DFT results

AlP:Cd (F-43m, N_Cd = 7.6×10²⁰ cm⁻³, 3.12% of Al sites) (periodic neutral impurities, r2SCAN lattice of the undoped host, spin-orbit coupling neglected) was studied in TASK on r2SCAN geometries (remark: not checked against measurements), where its change in energy with doping of the lowest level arising from valence band edge splitting equals -0.367 eV, its spectral weight of the lowest sublevel of the split valence band edge equals 22 %, its doping-induced shift of the second-lowest sublevel of the split valence band edge equals 0.177 eV and its share of the valence-band-edge spectral weight in the second-lowest split level equals 75 %. A Ga atom (bonded to 5 O; 3.85 Å from the defect) at interstitial H (charge +1; as a hydroxyl; nearest metals Ga at 2.3 Å, Ga at 2.4 Å, Ga at 2.7 Å, Ga at 2.9 Å and Ga at 3.1 Å) in amorphous Ga-Zn oxide (Ga:Zn = 5:1) was studied in DFT (r2SCAN) (remark: such values missed their lab check; a learned potential made the glass), where its ⁷¹Ga quadrupolar coupling constant C_Q equals 20.5 MHz and its EFG asymmetry parameter η equals 0.23.